DFT results

Within HSE06+D3(BJ)-ATM, ordered K₀.₅Na₀.₅SbO₃ (space group R3) is found to have a calculated bandgap of 4.44 eV.
Within PBEsol, a (112̄0) slab of CoNiCu (space group P3m1) (6.2 Å film) is found to have an E_vac − E_F of 4.56 eV.
Within PBE, Ba₂PbZn₃O₆ (space group C2) is found to have a Ba–neighbour distance averaged over the 4 closest atoms of 2.698 Å and a Pb–neighbour distance averaged over the 4 closest atoms of 2.551 Å.
Within PBE+D3(BJ), the (11-20) surface of ZnSiN2 (space group R3m) (9.3 Å film) is found to have an ionization potential (IP) of 5.41 eV.
Within LDA, the (100) surface of Ag2Ti2SiGe (space group Pmn21) (7.6 Å film) (remark: doubtful: it includes the strain energy of another functional's geometry) is found to have a surface formation energy of 1.92 J/m^2.
Within PBEsol+D3(BJ), ordered Ga₀.₅Al₀.₅As₀.₅Sb₀.₅ (space group P3m1) (remark: doubtful: it includes the strain energy of another functional's geometry) is found to have a formation energy of -0.13 eV/atom.
HfTiCo₃GeSi₃ (space group Pm) was studied in rSCAN (remark: doubtful: it includes the strain energy of another functional's geometry), where its formation energy referenced to the Amm2 phases of Ti₂Co₃GeSi₃ and Hf₂Co₃GeSi₃ equals -0.768 meV atom⁻¹.
The (001) surface of Ti2MoSi6 (space group C222) (6.5 Å film) was studied in PBEsol, where its average DOS within approximately ±0.2 eV of the Fermi level equals 0.864 states/eV per atom.